Computed values

Q: What does r2SCAN meta-GGA give for the (010) face of Ta₄AlSiB₄ [P2/c]?
A: The surface energy is 1.87 J/m^2.

Q: What does r2SCAN meta-GGA give for the (001) face of SmTc₂Si₂ [I4/mmm] (a different cut)?
A: The surface energy is 1.67 J/m^2.